Calculated properties

crystal; space group; method; result
Zr2RhAu3; P4mm; DFT (r2SCAN); "D_calc 13.37 g/cm3; decomposition energy ΔE_d (compound minus competing phases) -15 meV/atom; cohesive energy 5.23 eV/atom; DOS at the Fermi level 0.52 per eV per atom"
Zn3CrN4; Pmn21; DFT (r2SCAN); "D_calc 5.60 g/cm3; decomposition energy ΔE_d (compound minus competing phases) -36 meV/atom; cohesive energy 3.65 eV/atom"
Ho6NiSe5; C2/m; DFT (r2SCAN); volume 23 Å³ per atom
SrIr2P2(10-12) surface; P3221; DFT (r2SCAN); surface energy 1.3 J m-2
LiBC; P63/mmc; AFQMC on cohesion (against r2SCAN); AFQMC correction to the cohesive energy -0.09 eV/atom
brunogeierite (Fe2GeO4); -; r2SCAN+U; "shear modulus μ 65 GPa; modulus of elasticity 174 GPa"
Mn3Al2Ge; Pmmm; DFT (r2SCAN); bulk modulus B 94 GPa
K4Pb3O8; R-3m; DFT (r2SCAN); bulk modulus B 64 GPa